Compound  Symmetry  System  Functional  Result  measured
AuGaPAs  Pmm2  -  PET-OMat-S (machine-learned potential)  lowest optical phonon at the zone centre (negative if imaginary) 60.08 cm⁻¹  -
CsCl  Pm-3m, cubic  -3% biaxial strain parallel to (110)  AM05  lowest optical phonon at the zone centre (negative if imaginary) 79.28 cm⁻¹  -
rutile SnO2  P42/mnm  +2% biaxial strain in the (001) plane  SevenNet-l3i5 (machine-learned potential)  lowest optical phonon at the zone centre (negative if imaginary) 127.5 cm⁻¹  -
wurtzite GaAs  P63mc, hexagonal  +2.4% biaxial strain parallel to (0001)  r²SCAN  lowest optical phonon at the zone centre (negative if imaginary) 60.91 cm⁻¹  -
InAlMgO4  R3m, rhombohedral  -  PBE  lowest optical phonon at the zone centre (negative if imaginary) 117.0 cm⁻¹  -
zabuyelite (Li2CO3)  C2/c  +2.4% biaxial strain in the (001) plane  PBEsol  lowest optical phonon at the zone centre (negative if imaginary) 98.33 cm⁻¹; mean electronic relative permittivity 2.470; long-wavelength refractive index (mean over directions) 1.572  unstrained Li2CO3 (monoclinic, C2/c): refractive index 1.43 (at 589 nm, lower of two listed values)
ordered Ba0.5Sr0.5Ga2  Pmmm, orthorhombic  lattice parameters set to BaCaGa4 values  PBE  lowest optical phonon at the zone centre (negative if imaginary) 72.22 cm⁻¹  -
FeCoPtNi  Pmmm, orthorhombic  -  EAM (force field)  lowest optical phonon at the zone centre (negative if imaginary) 146.7 cm⁻¹  -
ScAgC2  P4/nmm, tetragonal  -  PET-MAD-S 1.6 (machine-learned potential)  lowest optical phonon at the zone centre (negative if imaginary) -107.9 cm⁻¹  -
ordered GeS0.5Se0.5  -  sheet, uniaxially strained in-plane by +0.5%, normal to a shortest lattice vector  PBEsol  lowest optical phonon at the zone centre (negative if imaginary) 77.02 cm⁻¹  -
ordered HgS0.25Se0.375Te0.375  Pm, monoclinic  -  Stillinger-Weber (force field)  lowest optical phonon at the zone centre (negative if imaginary) 29.38 cm⁻¹  -
In3GaTe4  P3m1  -  PET-OMAD-S+D3(BJ) (machine-learned potential)  lowest optical phonon at the zone centre (negative if imaginary) 20.17 cm⁻¹  -